Calculated properties

Formula; Space group; Functional; Remark; Formation energy referenced to the P4/mmm phases of Sc2Rh4InAl and Sc2Rh4TlAl [meV per atom]
Sc4Rh8TlInAl2; I4/mmm; HISS; doubtful: it includes the strain energy of another functional's geometry; 0.097